According to r²SCAN, a Pb-for-Sc substitution (Pb_Sc) in BaSc2Te4 (#63) (1 in every 8 substituted) has a substitution energy of 3.21 eV.